When lithium on a lattice site (Li(W)) (12-fold site) in cubic W in Pm3̄n, no. 223 (site fraction 1/32) is calculated with hybrid DFT (HSE06), the electronic density of states near the Fermi level (within about 0.4 eV) is 0.323 states/eV per atom.
We ran DFT (PBEsol) on a (10-11) film of Sr4In2Ga (about 14 Å thick (on the ordered crystal's own axes), with La for the outermost Sr) and found that its electronic density of states near the Fermi level (within about 0.2 eV) is 0.907 states/eV per atom.